Simulation summary

When InB4N5 [R3m] is calculated with DFT-PBEsol, the average DOS within approximately ±0.2 eV of the Fermi level is 0.198 states/eV per atom.
When antiperovskite Fe3ZnC is calculated with DFT-r2SCAN, the average DOS within approximately ±0.2 eV of the Fermi level is 0.752 states/eV per atom, the spin polarization near EF is -58.56 % and the maximum atom-resolved spin moment is 2.331 μ_B.